Calculated properties

Sc2SeTe2 (R-3m) by rVV10 → calculated lowest direct bandgap 0.950 eV